Computed values

r²SCAN ΔSCF on r²SCAN+rVV10 geometries run on Mo(110) with one threefold-site O atom per two top-layer Mo atoms (2×1 periodicity), Cl atom (bonded to 3 Mo of the surface) of reacted SiHCl3 (split into Cl2HSi (on O) and Cl (on Mo)), 0.89 nm⁻² coverage (remark: its lab check passed, but had no case like this; other products may be lower) finished: Cl 2p3/2 core-level binding energy relative to EF (calibrated against one experimental peak) = 199.09 eV
ωB97M-V//ωB97X-D3(BJ) run on gas-phase dissociation GeMe3(OSiH3)⁺ → GeMe2(OSiH3)⁺ + CH3 (remark: not checked against measurements) finished: fragmentation energy at 0 K = 0.68 eV
r²SCAN+rVV10 run on Pt single atom on pristine 1T-phase PtSe2 monolayer, free-standing, relaxed adsorption geometry finished: net Bader charge of Pt = -0.10 e, Hirshfeld-partitioned spin magnetization on Pt = 0.00 μB, total magnetisation = 0 μB, distance of closest approach between Pt and Se atoms = 2.27 Å, nearest-neighbour Pt-Pt distance = 2.56 Å
HSE06-D3(BJ) on r²SCAN+rVV10 geometries run on one N2 molecule on a suspended pristine bilayer of hexagonal SiO2, in the physisorbed state finished: calculated Γ-point band gap (84-atom sheet supercell) = 7.35 eV